Calculated properties

PBE run on monoclinic Ga4Al4N2As5P (#8) (remark: doubtful) finished: mh* (harmonic average over directions) = 0.465 m0
rev-vdW-DF2 run on BN (P-6m2), Ge substituting for B (site 1 of 2), 1 in 18 finished: total magnetic moment per cell = 1 Bohr magnetons, maximum spin magnetic moment on a single atom = 0.323 Bohr magnetons
LDA run on rhombohedral Li5TlIn (#160), (11-20) surface, thickness t = 4.6 Å (remark: doubtful) finished: DOS within ~0.2 eV of EF = 0.511 states/eV per atom
PBEsol run on monoclinic In3Al2NAs4 (#8), Zn substituting for Al (Zn_Al) (site 2 of 2), 1 out of 6 finished: unit-cell parameter a = 6.942 angstrom, unit cell dimension b = 4.013 angstrom, c-axis lattice parameter = 16.86 angstrom, average bond length at the dopant site (4 nearest neighbors) = 2.428 angstrom, relative variation of the volume per atom = -0.381 %
PBEsol run on hexagonal CsTlMg2Cl6 (#187) finished: ρ_calc = 3.823 g/cm^3, average nearest-neighbor distance ⟨dNN⟩ = 2.689 angstrom, unit-cell parameter a = 7.010 angstrom, c-axis lattice parameter = 6.109 angstrom, average distance from Cs to its 12 nearest neighbors = 3.604 angstrom, average distance from Tl to its 12 nearest neighbors = 3.602 angstrom
HSE06@PBE run on rhombohedral ZnSiN2 (#160) finished: calculated VBM–CBM gap = 2.35 eV
LDA run on ferroelectric LiNbO3 (#161), (11-20) surface, thickness t = 10.4 Å finished: calculated direct gap Eg,dir = 3.094 eV; vs observed: bulk LiNbO3 (R3c): smallest direct gap 3.9 eV (single crystal, 298 K, direct transition)
LDA run on W3S4Se2 (Cm), sheet, 1 layer (remark: doubtful: it includes the strain energy of another functional's geometry) finished: formation energy from the elements = -0.83 eV per atom
HSE06 run on orthorhombic W2SnMoS8 (#25) finished: calculated VBM–CBM gap = 0.00 eV
HSE06 run on B1 SrO finished: calculated VBM–CBM gap = 4.78 eV; vs observed: band gap 6.0 eV
LDA run on InAl3O6 (R3) finished: ρ_calc = 5.234 g/cm^3, average nearest-neighbor distance ⟨dNN⟩ = 1.885 angstrom, unit-cell parameter a = 4.927 angstrom, c-axis lattice parameter = 13.21 angstrom, average distance from Al to its 6 nearest neighbors = 1.920 angstrom
PBEsol run on monoclinic ScInSi2O7 (#5) (remark: doubtful: it includes the strain energy of another functional's geometry) finished: formation energy referenced to the C2/m phases of In2Si2O7 and Sc2Si2O7 = 3.386 meV atom⁻¹
PW91 run on rhombohedral ordered Si0.5Sn0.5 (#160), Ga substituting for Si (Ga_Si) (next to 3 Si and 1 Sn), 25% Ga-doped finished: DOS within ~0.4 eV of EF = 0.243 states/eV per atom
PBE run on orthorhombic Hf2Ti2CN3 (#25), neutral missing Hf atom (v_Hf) (site 1 of 2), 32 atoms per supercell finished: avg. 1NN radial relaxation around the defect (+ outward, − inward) = 0.060 angstrom, largest displacement of a host atom = 0.155 angstrom
PBE run on orthorhombic PtNiSi2 (#26), (010) surface, thickness t = 5.9 Å finished: average nearest-neighbor distance ⟨dNN⟩ = 2.323 angstrom, height difference between the highest and lowest nuclei in the film = 4.596 angstrom, shortest interatomic distance = 2.299 angstrom
LAK run on Hf2ZrTa3N6 (P3m1), Nb substituting for Ta (site 3 of 3), 16.7% Nb finished: DOS within ~0.4 eV of EF = 0.288 states/eV per atom
PBEsol run on rhombohedral LiFe6Ge4 (#166), (0001) surface, thickness t = 12.8 Å finished: γ_surf = 1.75 J m-2
LDA run on monoclinic ordered Sb2Se0.5Te2.5 (#12), 2D sheet, thickness of 2 layers finished: electron affinity χ = 4.48 eV
PBEsol run on InSn, slab cut parallel to the (010) plane, approximately 10 Å thick, {110} in cubic notation, with thallium replacing the outermost indium finished: workfunction = 3.85 eV
r²SCAN+D3(BJ) run on monoclinic Sn2GeS2Se4 (#8), 2D sheet, thickness of 2 layers finished: CBM effective mass = 0.34 m0
PBE run on Bi3SbTe6, neutral Sb antisite on the Bi site (Sb_Bi) (site 2 of 3) in a sheet, 20 atoms per supercell finished: electron affinity χ = 4.50 eV
AM05 run on Sb2S3, Sn substituting for Sb (3-fold site) in a sheet, 1 in 12 (remark: doubtful: it includes the strain energy of another functional's geometry) finished: substitution energy E_sub = 0.11 eV
r²SCAN run on rhombohedral ZrVC2 (#166), (11-20) surface, thickness t = 7.8 Å finished: average nearest-neighbor distance ⟨dNN⟩ = 2.068 angstrom, height difference between the highest and lowest nuclei in the film = 6.283 angstrom, shortest interatomic distance = 1.923 angstrom
PBEsol run on monoclinic ordered PbBiFeZr0.5Ti0.5O6 (#5) (remark: not the ground state) finished: net spin moment = 0.50 μ_B/atom